Computed values

- HgZnSn2As4 (I-4): HSE06+D3 energy of formation -0.12 eV/atom
- Cu5O2(AsO4)2 (P-1): r2SCAN+U free path beyond which half of the heat is carried at 300 K by the Boltzmann equation in r2SCAN+U 23.5 nm, share of the heat-carrying phonons' scattering that is by four-phonon collisions at 300 K by the Boltzmann equation in r2SCAN+U 23.0 %, rise in the lattice thermal conductivity in r2SCAN+U at 300 K with one isotope of each element 0.2 %
- RuTa4 (R-3m, No. 166), (01-15) slab: r²SCAN surface energy 2.76 J/m2
- Ca5SrO6 (C2/m, No. 12): r²SCAN net moment 0.00 μB/atom
- CoMn8 (I4/mmm, No. 139): r²SCAN largest atomic moment 3.77 μB, magnetisation 0.00 T, size of the spin polarisation at Fermi level 0.00 %
- GePSe (Pnna), (001) surface: r2SCAN+rVV10 ionization energy 5.92 eV
- AgBa2TeO6 (I4/m, No. 87): r²SCAN largest atomic moment 0.41 μB, magnetisation 0.00 T, lead of parallel spins over the best other order -11 meV per magnetic atom
- La2O (R-3m): r2SCAN+rVV10 bulk modulus 51 GPa